formula & space group & case & experiment & functional & remark & result \\
\hline
NbRh2Al3 & P4/mmm & - & - & optPBE-vdW & - & volume 14.7 Å³ per atom \\
YCuS2 & P3m1, No. 156 & - & - & DFT (PBEsol) & without LO-TO splitting & top optical phonon 345 cm⁻¹ \\
SrPdNi & Imma, No. 74 & - & - & HISS & - & density of states within about 0.2 eV of the Fermi level 0.268 states/eV per atom \\
Sc5C & R-3m, No. 166 & - & - & PET-OMAD-S (machine-learned potential) & - & lowest optical phonon at the zone centre (negative if imaginary) 49.55 cm⁻¹ \\
MgAg2SiSe4 & Pmn21, No. 31 & - & - & r2SCAN meta-GGA & - & static permittivity 8.4 \\
NOF (nitrosyl fluoride) & P212121, No. 19 & - & - & rVV10 & - & volume 13.5 Å³ per atom \\
Tl3AsSe3 (thallium arsenic selenide) & R3m, No. 160 & external pressure of 0.5 GPa & Tl3AsSe3 (R3m) at ambient pressure: band gap = 1.3 eV & r2SCAN meta-GGA & - & calculated smallest direct gap 0.899 eV \\
HfZn3 & Pm-3m, No. 221 & - & - & MACE-MPA-0 (machine-learned potential) & - & lowest optical phonon at the zone centre (negative if imaginary) 105.3 cm⁻¹ \\
HfZrSe10 & Amm2 & - & - & HSE06+D3(BJ) & - & calculated band gap 0.00 eV \\
WMoSiGe3 & Amm2, No. 38 & - & - & DFT (PBEsol) & - & density of states within about 0.2 eV of the Fermi level 0.196 states/eV per atom; shear modulus (Hill average) 160.0 GPa; Young's modulus (Hill average) 377.1 GPa; Drude plasma energy (mean over directions) 2.448 eV; resistivity times mean free path, ρλ (mean over directions) 50.38 10⁻¹⁶ Ω m²; Poisson's ratio (Hill average) 0.178 \\
RbBeCl3 & Cmc21 & - & - & r²SCAN+D3(BJ) & - & volume 25.5 Å³ per atom \\
Au2Ni3AgIn2 & C222 & - & - & DFT (PBEsol) & - & energy of formation -0.04 eV per atom \\
Ca4N2ClI & R-3m, No. 166 & (11-20)-plane biaxial strain: +1.2% & - & SevenNet-l3i5 (machine-learned potential) & - & volume 21.6 Å³ per atom \\
CsCdP & P-6m2, No. 187 & - & - & HLE16 & doubtful & mean electronic relative permittivity 6.783; long-wavelength refractive index (mean over directions) 2.604 \\
Fe5S4 & I4/m, No. 87 & - & - & PET-OMat-S (machine-learned potential) & doubtful: it relaxed to a cell whose proportions differ from the given one's by over 8% & shear modulus (Hill average) 43.86 GPa; Young's modulus (Hill average) 61.91 GPa; elastic constant C11 75.00 GPa; elastic constant C12 31.60 GPa; elastic constant C13 -28.38 GPa; elastic constant C33 44.06 GPa \\
Be2Cd2SeTe3 & Fmm2, No. 42 & - & - & r2SCAN meta-GGA & - & volume 26.9 Å³ per atom \\